* bare W(110) slab, MoCl5 adsorbed on a full inhibitor layer of butylamine (bound by BuNH2 → C4H10N* + ½ H2; 6.1 per nm²), 1.48 nm² supercell, gas pressure 10 Pa: transition-state theory on optB88-vdW//r2SCAN+rVV10 (remark: not checked against measurements; each molecule is taken to wait as the bound ion; the adsorbed precursor is ionized, so this holds only at about one per cell; with estimated vibrations) log10 of the equilibrium fractional coverage by the intact molecule, ignoring reactions (400 °C) -2.4